First-principles data

| Formula | Case | Functional | Remark | Result |
|---|---|---|---|---|
| a-Si3N4 slab terminated by NH2 (4.3 nm⁻²) and NH (4.3 nm⁻²) | reaction Hacac → acac* + H* (by O-H scission, opening one of the surface's Si-N bonds; Hacac = acetylacetone (enol)), A = 1.16 nm² per cell | rev-vdW-DF2//r2SCAN+rVV10 | not checked against measurements; its edge-sharing tetrahedra may be unusually reactive; one patch of a glass that a learned potential made; the slab has a lower form | reaction energy (from the separated reactants to the adsorbed products) -0.57 eV |
| clean (0001) facet of Ru | reaction [C4H7O2]* + HfCl4 → Cl* + [C4H7O2]HfCl3* at a full inhibitor layer of butanoic acid (bound by nPrCOOH → C4H7O2* + ½ H2; 6.3 per nm²), less one molecule per cell,, A = 1.57 nm² per cell | optB88-vdW//r2SCAN+rVV10 | not checked against measurements | reaction energy (from the separated reactants to the adsorbed products) 0.21 eV |
| Mo(110) with 3.6 F per nm² on its terrace | etch step *MoOF + *F → MoOF2(g) (the Mo is an adatom, and takes F from the terrace), 1.12 nm² cell | r2SCAN+rVV10 | not checked against measurements; the open-shell product is less sure | reaction energy (to the separated products) 5.16 eV; desorption energy of the gaseous product 4.36 eV; desorption energy of the gaseous product (from its lowest adsorbed form found) 4.58 eV |
| amorphous SiO2 with 4.1 OH/nm² | reaction O-H* + SiH2(NEt2)2 → O-SiH2(NEt2)* + HNEt2 (SiH2(NEt2)2 = bis(diethylamino)silane), A = 1.45 nm² per cell | ωB97M-V//r2SCAN+rVV10 | not checked against measurements; one patch of a glass that a learned potential made; the reference surface relaxed to a lower form; the slab has a lower form | reaction energy (from the separated reactants to the adsorbed products) -1.48 eV; reaction energy (from the separated reactants to the separated products) -0.92 eV; desorption energy of the gaseous product 0.56 eV |
| the reaction Si(CH3)(OC(CF3)(CHC(CF3)(O)))* → SiOC(CF3)(CHC(CF3)(O))* + CH3* on Cu(111) | - | RPBE//rev-vdW-DF2 | not checked against measurements | reaction energy (each species adsorbed separately) 1.26 eV |
| TiN(111) capped by 1 ML O in the next-layer N positions, with one in three O bearing H | reaction OH* + H2 → H* + H2O, A = 0.93 nm² per cell | optB88-vdW//r2SCAN+rVV10 | not checked against measurements | reaction energy (from the separated reactants to the adsorbed products) 1.00 eV; reaction energy (from the separated reactants to the separated products) 1.62 eV; desorption energy of the gaseous product 0.62 eV |
| the reaction SiO* → O* + Si* on Si-terminated Mo3Si(110) | - | optB88-vdW//rev-vdW-DF2 | not checked against measurements | reaction energy (each species adsorbed separately) 0.15 eV |
| the reaction BHOC(CH3)(CHC(CH3)(O))* → BOC(CH3)(CHC(CH3)(O))* + H* on Rh(111) | - | RPBE//rev-vdW-DF2 | not checked against measurements | reaction energy (each species adsorbed separately) -0.19 eV |
| Al(C2H5)I2* → AlI2* + C2H5* on Al-terminated θ-CuAl2(001) | - | optB88-vdW//rev-vdW-DF2 | this method puts whole depositions too far uphill | reaction energy (each species adsorbed separately) 0.05 eV |
| W(110) with a terrace F density of 0.9 per nm² | etch step *WO + *F → WOF(g) (the W is an adatom, and takes F from the terrace), surface area of 1.13 nm² per cell | r2SCAN+rVV10 | not checked against measurements | reaction energy (to the adsorbed products, before desorption) -1.03 eV |
| amorphous Al2O3 with 7.2 OH/nm² | reaction O-[C5H15N2Si]* + MoO2Cl2 → O-MoO2Cl* + [C5H15N2Si]Cl at a full inhibitor layer of tris(dimethylamino)(methyl)silane (bound by SiMe(NMe2)3 + H* → SiC5H15N2* + C2H7N; 1.8 per nm²), less one molecule per cell,, A = 1.11 nm² per cell | r2SCAN+rVV10 | not checked against measurements; one patch of a glass that a learned potential made; the slab has a lower form | reaction energy (from the separated reactants to the adsorbed products) -0.59 eV; reaction energy (from the separated reactants to the separated products) 0.29 eV |
| reaction Ti(CH3NCH2)(N(CH3)2)Cl2* → Ti(N(CH3)2)Cl2* + CH3NCH2* on Al-terminated Al3Ti(110) | - | r2SCAN+rVV10//rev-vdW-DF2 | this method puts whole depositions too far uphill | reaction energy (each species adsorbed separately) 0.28 eV |
| reaction Al(Me-amd)(C2H5)* → Al(Me-amd)* + C2H5* on Al-terminated RuAl(100) | Me-amd: N,N'-dimethylacetamidinate | r2SCAN+rVV10//rev-vdW-DF2 | this method puts whole depositions too far uphill | reaction energy (each species adsorbed separately) 0.48 eV |
| splitting of adsorbed cyclo[CH(SiCl2)CHCHCHCH] into adsorbed Cp and adsorbed SiCl2 on the Si-terminated (111) facet of NiSi2 | - | r2SCAN+rVV10//rev-vdW-DF2 | not checked against measurements | reaction energy (each species adsorbed separately) 0.90 eV |
| H-elimination step BHN(C(CH3)(NCH3))(CH3)(ad) → BN(C(CH3)(NCH3))(CH3)(ad) + H(ad) on Ir(111) | - | RPBE//rev-vdW-DF2 | not checked against measurements | reaction energy (each species adsorbed separately) -1.15 eV |
| reaction Al(CH3CH(CH3)O)* → Al* + CH3CH(CH3)O* on Al-terminated γ-TiAl(110) | - | RPBE//rev-vdW-DF2 | this method puts whole depositions too far uphill | reaction energy (each species adsorbed separately) 0.68 eV |